Calculated properties

MACE-MPA-0 (machine-learned potential) run on La-Ru-Ni-Sn compound La3Ru2NiSn3 [P-62m, hexagonal] finished: average volume per atom = 22.4 A^3/atom
PBEsol run on In6P4AsSb [P3m1], -2% biaxial strain in the (0001) plane finished: average volume per atom = 26.6 A^3/atom